According to r2SCAN-D4/SMD//B3LYP-D4 with no outer waters, the aqueous conversion of [Mn(C2H4NO2)(OH)(H2O)3] (distorted octahedral, sextet, ligand bound by 1 amine N and 1 carboxyl O) to [Mn(C2H4NO2)(OH)(H2O)2] (trigonal bipyramidal, sextet, ligand bound by 1 amine N and 1 carboxyl O) (balanced by liquid water; ligand, in any protonation state: glycinate) (remark: not checked against measurements) has a change in standard Gibbs free energy at 25 °C of -2.9 kJ/mol.

According to ωB97M-V/SMD//B3LYP-D4 with no outer waters, the aqueous conversion of [VO(SO4)(H2O)4] (distorted octahedral, doublet, ligand bound by 1 sulfuryl O) to [VO(SO4)(H2O)2] (square pyramidal, doublet, ligand bound by 2 sulfuryl O) (balanced by liquid water; ligand, in any protonation state: sulfate) (remark: not checked against measurements) has a change in standard Gibbs free energy at 25 °C of 2.7 kJ/mol.

At the PBE0-D3(BJ)/SMD//B3LYP-D4 with no outer waters level, the aqueous conversion of [La(H3SiO4)2(H2O)6]⁺ (square antiprismatic, singlet, ligand bound by 2 O, protonated at O ×6) to [La(H3SiO4)2(H2O)4]⁺ (octahedral, singlet, ligand bound by 2 O, protonated at O ×6) (balanced by liquid water; ligand, in any protonation state: silicate) (remark: not checked against measurements) shows a change in standard Gibbs free energy at 25 °C of 12.0 kJ/mol.

According to ωB97M-V/SMD//B3LYP-D4 with no outer waters, the aqueous conversion of [Ga(C6H19N4)(OH)(H2O)2]³⁺ (octahedral, singlet, ligand bound by 3 amine N, protonated at amine N) to [Ga(C6H19N4)(OH)(H2O)]³⁺ (trigonal bipyramidal, singlet, ligand bound by 3 amine N, protonated at amine N) (balanced by liquid water; ligand, in any protonation state: triethylenetetramine) (remark: not checked against measurements) has a change in standard Gibbs free energy at 25 °C of 13.2 kJ/mol.